Computed values

anticotunnite cesium sulfide by Meep, on r²SCAN+U+rVV10 with the gap of HSE06 → wire grid polarizer contrast ratio at 193 nm 15.9 dB, wire-grid transmission for the passed polarisation at 193 nm 31 %
orthorhombic copper zinc silicon sulfide by perturbation theory (r²SCAN) → ion-clamped dielectric constant passed to AMSET 6.7
rhombohedral Zn4RbP3 (space group #166), donors: 5, acceptors: 5, bias: 0.3 by Kwant, on bands from HSE06 with spin-orbit coupling → tunnelling current density under 0.3 V reverse bias 1.52 log₁₀ of A/cm²
Sb2OS2 (space group P4/nmm) by HSE06+D3 → calculated bandgap 0.40 eV
chalcopyrite copper gallium telluride, temperature: 300 by DFT-HSE06 → BTE-calculated κ_latt in the direction of easiest heat flow at 300 K (DFT-HSE06) 10.32 W/m-K, mean phonon thermal conductivity κph at 300 K for isotopically pure material (Boltzmann transport, HSE06) 10.13 W/m-K, 4-phonon scattering normalised by total scattering for heat-transporting modes at 300 K (phonon Boltzmann equation, HSE06 hybrid DFT) 15.0 %, Λ at κ_cum/κL = 0.5 (HSE06 phonon BTE, 300 K) 158.4 nm, lattice contribution to the a-axis thermal conductivity at 300 K (HSE06 + BTE) 9.76 W/m-K, lattice contribution to the thermal conductivity along b at 300 K (Boltzmann transport, HSE06 hybrid functional) 9.76 W/m-K [observed: thermal conductivity = 6.4 W/(m K) (chalcopyrite)]
rhombohedral Ca4Se3 (space group #166) by G0W0@r²SCAN → quasiparticle band narrowing at the Fermi energy (G₀W₀ on top of r²SCAN) -25 %, occupied band width W_occ (G0W0 starting from r²SCAN) 2.22 eV, Fermi-level renormalisation factor Z from single-shot GW on r²SCAN 0.629
HfSnS3 (space group Pnma), (101) surface by r²SCAN+rVV10 → surface energy γ 0.29 J m-2
BiTeSe (space group C2/m) by DFT-r2SCAN → crystallographic density Dx 6.68 g/cm³, decomposition energy (negative if stable) 42 meV/atom, cohesive energy of the solid 2.64 eV atom⁻¹
trigonal UCr2O6 (space group #162) by r²SCAN+U → formation energy per atom -2.83 eV atom⁻¹
ZrCl (space group R-3m) by r²SCAN+D4 → bulk elastic modulus 37 GPa
orthorhombic HgMg2Se3 (space group #44) by r²SCAN+rVV10 → formation energy per atom -1.03 eV atom⁻¹
tetragonal ordered InSb0.5P0.5 (space group #122), (102)-oriented surface by r²SCAN+rVV10 → surface energy γ 0.67 J m-2